Simulation summary

Formula & Space group & System & Theory & ⁶⁹Ga quadrupole coupling constant [MHz] & Voronoi atomic spin population ρ [electrons] \\
\hline
wurtzite gallium nitride & P6_3mc, No. 186 & Fe–vacancy defect pair (FeGa–VN), charge +2, spin 2, about Cs symmetry, nucleus: Ga with 3 N at 1.87 to 1.88 Å, 3.66 Å from the atom with the most spin & PBEsol on HSE06 geometries & 98.6 & -0.045 \\